{"compound": "normal In-O bond near the interface of a-Al2O3 on a-InGaZnO4", "system": "2.0 Å into the amorphous InGaZnO4 from interface 1, total charge 0, reaction: In-O + H2 → In-H + H-O", "method": "r2SCAN meta-GGA", "remark": "one path at one site in one model; the bonds that change differ from those named; not checked against measurements", "relative energy of the initial state (zero: separated neutral site and H2 gas molecule) [eV]": 0.23, "transition-state energy relative to the isolated neutral site and gas-phase H2 [eV]": 0.97, "energy of the reaction-path end point relative to the neutral site and H2 at infinite separation [eV]": -0.35}
{"compound": "vacant oxygen site near the boundary between amorphous SiO2 and the (-201) face of β-phase Ga2O3", "system": "1.0 Å into the β-Ga2O3 from interface 1, total charge 0, reaction: the O vacancy + H2 → 2 H on its cations", "method": "r2SCAN+rVV10", "remark": "one path at one site in one model; a lower spin state wasn't relaxed; not checked against measurements", "relative energy of the initial state (zero: separated neutral site and H2 gas molecule) [eV]": 2.14, "energy of the reaction-path end point relative to the neutral site and H2 at infinite separation [eV]": -1.33}
{"compound": "an O vacancy near the interface of Al2O3 on GaN(0001)", "system": "4.8 Å into the amorphous Al2O3 from interface 1, the Ga face, (0001), of GaN against Al2O3, total charge 0, reaction: the O vacancy + H2 → 2 H on its cations", "method": "RPBE", "remark": "one path at one site in one model; not checked against measurements", "relative energy of the initial state (zero: separated neutral site and H2 gas molecule) [eV]": 1.49, "transition-state energy relative to the isolated neutral site and gas-phase H2 [eV]": 2.57, "energy of the reaction-path end point relative to the neutral site and H2 at infinite separation [eV]": 0.65}
{"compound": "a regular In-O bond near the interface of amorphous Al2O3 on amorphous In3GaZn2O8", "system": "1.7 Å into the amorphous In3GaZn2O8 from interface 1, total charge 0, reaction: In-O + H2 → In-H + H-O", "method": "r2SCAN+rVV10", "remark": "one path at one site in one model; may include a change elsewhere in the stack; not checked against measurements", "relative energy of the initial state (zero: separated neutral site and H2 gas molecule) [eV]": 0.75, "transition-state energy relative to the isolated neutral site and gas-phase H2 [eV]": 1.26}